Crystal & System & Functional & Remark & Result \\
\hline
amorphous indium zinc oxide (1:5 In:Zn) with one O replaced by F & threefold O site in the pristine host with Zn at 1.98 Å and In at 2.09 and 2.10 Å, E$_{F}$ = E$_{C}$, ½F$_{2}$ and ½O$_{2}$ as references & r²SCAN & a learned potential made the glass; not checked against measurements; one site in one model & defect formation energy, q = +1 -1.91 eV \\
SiH$_{3}$ coadsorbed with acac on Ir(111) (acac preadsorbed at 3.1 nm⁻²) & 1.61 nm² cell, acac: acetylacetonate & r2SCAN+rVV10//rev-vdW-DF2 & the same calculation in rev-vdW-DF2 missed its lab check on clean surfaces; a bond is so stretched that an adsorbate may be little more than its pieces; the layer rearranges into a higher form than its reference, and a lower one may exist; the layer has a lower arrangement that the search missed; the search may have missed a lower arrangement of the layer & energy of formation from SiH$_{4}$(g) and H$_{2}$(g) -2.14 eV \\
near-interface oxygen vacancy in a-Al$_{2}$O$_{3}$/a-InGaZn$_{4}$O$_{7}$ & 2.6 Å deep in amorphous InGaZn$_{4}$O$_{7}$ measured from interface 2, site bonded to 3 In atoms, Fermi level at its own VBM, O$_{2}$ molecules as reservoir & r²SCAN & one site in one model; not converged with the cell's size; a lower structure may be missing; not checked against measurements & formation energy (q = +2) 0.87 eV \\
Si-terminated PtSi(011) with adsorbed cyclo[CH(Si)CHCHCHCH] (axes b < a < c) & - & r2SCAN+rVV10//rev-vdW-DF2 & the same calculation in rev-vdW-DF2 missed its lab check & formation energy E$_{f}$ with respect to gaseous SiH$_{4}$, CH$_{4}$ and H$_{2}$ 5.14 eV \\
monovacancy at the hcp-Ru(10-10) surface & bulk-terminated, minimum-surface-energy termination & GGA-PBEsol & not checked against measurements & formation energy with respect to the bulk 1.14 eV \\
chlorine-on-oxygen substitutional defect in amorphous indium-gallium-zinc oxide (In:Ga:Zn molar ratio of 1:2:1) & on the oxygen site formerly bound to zinc at 1.99 Å, indium at 2.16 and 2.23 Å and gallium at 2.18 Å, Fermi energy at the conduction band edge, with respect to ½Cl$_{2}$ and ½O$_{2}$ & HISS & a learned potential made the glass; not checked against measurements; one site in one model; includes a lasting rearrangement of the glass & defect formation energy, q = -1 1.88 eV \\
AlClF on the Al-terminated (100) surface of RuAl & - & rev-vdW-DF2 & this method missed its lab check & formation energy (reference phases: Al(s), HCl(g), HF(g), H$_{2}$(g)) -3.48 eV \\
Mo(CH3C(CH2)(CH3)N)((CH3)3CN) adsorbed on Si-terminated hexagonal MoSi2(10-11) & - & r2SCAN+rVV10//rev-vdW-DF2 & the same calculation in rev-vdW-DF2 missed its lab check & formation energy (reference phases: Mo(s), CH$_{4}$(g), NH$_{3}$(g), H$_{2}$(g)) 5.17 eV \\